Computed values

formula & space group & case & theory & remark & result \\
\hline
Ga2MgSe3Te & C2 & - & HSE06 & - & formation energy -0.83 eV/atom \\
Ti5Sn3 & P63/mcm & - & LDA & - & density of states within about 0.4 eV of the Fermi level 0.970 states/eV per atom \\
Al5Ni2Zr(100) surface & I4/mmm & film 6.0 angstroms in thickness & PBEsol & - & density of states within about 0.2 eV of the Fermi level 0.438 states/eV per atom \\
HgHI & P1 & atomically thin sheet, layer number N = 1 & rev-vdW-DF2 & - & ionization energy 6.33 eV \\
GdSI & Pmmn & atomically thin sheet, 2 ML & rVV10+SOC & - & largest spin moment on one atom 6.718 μB; largest orbital moment on one atom, in size 0.035 μB \\
SnCu4Ba2Ge3 & C222 & bismuth-on-germanium substitution (4-fold site), 1 in every 9 substituted & r²SCAN+SOC & - & density of states within about 0.4 eV of the Fermi level 0.484 states/eV per atom \\
AuPd4Sc5(101) surface & P4/mmm & film 12.8 angstroms in thickness & r2SCAN & - & calculated band gap 0.00 eV \\
Cu4Sc3Y & P4/mmm & - & optPBE-vdW & doubtful: the average over energy may be far from the value at the Fermi level itself, and can even change the other way & density of states within about 0.4 eV of the Fermi level 0.843 states/eV per atom \\
PdPtMgGe(110) surface & F-43m & film 4.4 angstroms in thickness & PBEsol & - & density of states within about 0.2 eV of the Fermi level 0.609 states/eV per atom \\
NiYGe3(100) surface & Cmmm & film 8.1 angstroms in thickness & r2SCAN & - & surface energy 1.18 J/m2 \\
2H-NiBaO3 & P63/mmc & germanium-on-oxygen substitution, 1 in every 18 substituted & PBEsol & doubtful: the moment doesn't fit the electron count, so bands are partly filled on this k-mesh & net spin moment of the cell 1.404 μB; largest spin moment on one atom 0.392 μB \\
SnAs & I4mm & - & r2SCAN & - & lattice constant a 3.967 Å; lattice constant c 6.362 Å \\